Computed values

compound; space group; system; theory; remark; result
magnetite (Fe3O4); Fd-3m, cubic; sheared by +4.5% between the [110] and [001] axes; SevenNet-0 (machine-learned potential); -; "strain energy -0.306 meV atom⁻¹; shear stress component 1.782 GPa"
rhombohedral Ge3Sn4C3; R3m, rhombohedral; at 10 gigapascals; BEEF-vdW; -; average DOS within approximately ±0.2 eV of the Fermi level 0.267 states/eV per atom
rhombohedral potassium indium bromide (KInBr3); R3, rhombohedral; -; DFT (LDA); -; direction-averaged hole mass m_h (harmonic mean) 0.963 m_e
MnAl; P4/mmm; +3% uniaxial strain along [110], other dimensions held; WC; -; magnetization M 1.1 Bohr magnetons per atom
rhombohedral Ba2SbBr; R-3m, rhombohedral; -; DFT-r2SCAN; -; enthalpy of formation -1.8 eV per atom
rhombohedral zirconium nitride (Zr4N3); R3m, rhombohedral; (0001) in-plane biaxial strain of +0.8%; DFT (LDA); doubtful: the average over energy may be far from the value at the Fermi level itself, and can even change the other way; average DOS within approximately ±0.2 eV of the Fermi level 0.659 states/eV per atom
AlLuO3; R-3c; -; DFT-r2SCAN; -; electron effective mass m* 0.36 m_e
tetragonal bismuth ruthenium nickel oxide (Bi2RuNiO6); P4/mmm, tetragonal; -; LDA+SOC; -; theoretical electronic band gap 0.0 eV
tetragonal CeCoGeH; P4/nmm, tetragonal; (110) in-plane biaxial strain of -1.6%; DFT-r2SCAN; -; "strain energy 5.655 meV atom⁻¹; ⟨σ_∥⟩ (tension positive) -3.606 GPa"
monoclinic Sr2GaSiN; P21/m, monoclinic; -; DFT-PBEsol; -; average volume per atom 22 Å³ per atom
orthorhombic manganese iron carbide (Mn5FeC2); Pmn21, orthorhombic; at 4 gigapascals; DFT-r2SCAN; -; average volume per atom 9 Å³ per atom
hexagonal V-Co compound V3Co; P63/mmc, hexagonal; -; DFT-PBEsol; -; average volume per atom 12 Å³ per atom
tetragonal iron zinc silicide (Fe5Zn4Si); P4/mmm, tetragonal; -; DFT-PBEsol; -; average volume per atom 12 Å³ per atom
orthorhombic CO2; Pnma, orthorhombic; Pnma starting geometry; RPA@r²SCAN; -; enthalpy of formation -1.4 eV per atom
monoclinic Y-Co-Sn compound Y4Co2Sn5; C2/m, monoclinic; -; SevenNet-0 (machine-learned potential); -; B_0 73 GPa
tetragonal Ta-Ti compound Ta3Ti4; I4/mmm, tetragonal; -; DFT-PBEsol; -; "C33 166.9 GPa; C44 32.04 GPa; Poisson's ratio (Voigt–Reuss–Hill average) 0.420; polycrystalline longitudinal elastic wave velocity v_l 4.181 km s⁻¹; transverse wave speed c_T in a polycrystalline solid 1.556 km s⁻¹; Debye temperature from elastic constants 205.1 K"